Calculated properties

The point defect V_O⁰ (site 2 of 3) in ordered Hf0.25Ti0.75O2 [C222] (supercell size: 36 atoms, reference: pure elements) was studied in optB88-vdW (remark: doubtful: it includes the strain energy of another functional's geometry), where its E_form equals 5.51 eV.

Within DFT-PBEsol, a neutral Sc vacancy (site 1 of 2) in Sc3AlN4 [R-3m] (32-atom cell, from the pure elements) is found to have an E_form of 9.55 eV.

Within vdW-DF-C09, a neutral N interstitial in Sc4InN5 [R-3m] (30-atom cell, from the pure elements) (remark: doubtful: it includes the strain energy of another functional's geometry) is found to have an E_form of 2.92 eV.

Within DFT (LDA), the point defect V_Ti⁰ (site 1 of 4) in ordered Hf0.375Zr0.125Ti0.5Si [Pm] (supercell size: 32 atoms, reference: pure elements) (remark: doubtful: it includes the strain energy of another functional's geometry) is found to have an E_form of 3.65 eV.

Within DFT-PBE, the point defect P_i⁰ in GaP [R-3m] (Ga-rich environment, 28 atoms per supercell) (remark: doubtful: it includes the strain energy of another functional's geometry) is found to have an E_form of 3.79 eV.

Within DFT-PBEsol, the point defect V_Ga⁰ in ordered InGa0.5Al0.5O3 [R3] (supercell size: 40 atoms, reference: pure elements) is found to have an E_form of 9.21 eV.

Within r2SCAN+rVV10, the point defect V_Th⁰ in Ni2Th [Fd-3m] (Th-rich environment, 24 atoms per supercell) is found to have an E_form of -1.21 eV.

The point defect Se_Ge⁰ (next to 1 Se and 2 Te) in ordered Sn0.5Ge0.5Se0.5Te0.5 [Pm] (supercell size: 32 atoms, reference: pure elements) was studied in DFT (LDA) (remark: doubtful: it includes the strain energy of another functional's geometry), where its E_form equals 0.91 eV.

Within r2SCAN+D3(BJ), the point defect V_Ga⁰ (site 3 of 4) in ordered Ga0.8Al0.2P0.8As0.2 [Cm] (supercell size: 30 atoms, reference: pure elements) (remark: doubtful: it includes the strain energy of another functional's geometry) is found to have an E_form of 5.04 eV.

Within PET-OMat-S (machine-learned potential), the point defect V_Se⁰ in a sheet of WSe2 (Se-rich environment, 36 atoms per supercell) is found to have an E_form of 2.91 eV.

Within PET-MAD-S 1.6 (machine-learned potential), the point defect V_Os⁰ in Os [P63/mmc] (supercell size: 36 atoms, reference: pure elements) is found to have an E_form of 3.13 eV.

Within DFT (LDA), the point defect V_Ge⁰ (5-fold site) in Be2CaGe2 [P4/nmm] (supercell size: 30 atoms, reference: pure elements) (remark: doubtful: it includes the strain energy of another functional's geometry) is found to have an E_form of 3.20 eV.

Within DFT-PBEsol, a neutral O vacancy (site 7 of 10) in Ta3NbO10 [Pm] (28-atom cell, from the pure elements) is found to have an E_form of 5.98 eV.

The point defect V_O⁰ (site 1 of 3) in Pb4Ru4O13 [I-4m2] (supercell size: 42 atoms, reference: pure elements) was studied in DFT (r2SCAN) (remark: doubtful: it includes the strain energy of another functional's geometry), where its E_form equals 3.75 eV.

The point defect Ti_Hf⁰ in ordered Hf0.5Ti0.5S2 [P-3m1] (supercell size: 24 atoms, reference: pure elements) was studied in DFT (LDA) (remark: doubtful: it includes the strain energy of another functional's geometry), where its E_form equals 0.72 eV.

The point defect P_i⁰ in ordered Al0.25Ga0.75P0.25As0.5Sb0.25 [P1] (supercell size: 32 atoms, reference: pure elements) was studied in PBE+D3 (remark: doubtful: it includes the strain energy of another functional's geometry), where its E_form equals 2.64 eV.